Simulation summary

DD-PBE0 on HSE06 geometries run on monoclinic HfO2, Bi incorporated on the Hf sublattice, charge 0, spin 1/2, about C1 symmetry, nucleus: Bi with 7 O at 2.12 to 2.41 Å, part of the defect and with the most spin (remark: this charge is never the stable one) finished: local spin population from Voronoi analysis = 0.236 electrons